Simulation summary

With DFT-HSE06, we obtain for CdTi(BO3)2 (space group #148) a calculated E_g^dir of 4.58 eV.